DFT results

[r2SCAN] Cu₂NaO₃ [Cmmm]: width of the hyperbolic range of photon energy = 0.88 eV, chroma C* = 2, lightness L* = 56, redness a* = 2, yellowness b* = 1, least plasma energy over polarisations = 0.45 eV
[r2SCAN] Ga₂LiMg₂ [P4/m]: width of the hyperbolic range of photon energy = 0.00 eV, chroma C* = 2, lightness L* = 87, redness a* = 1, yellowness b* = -1, least plasma energy over polarisations = 5.92 eV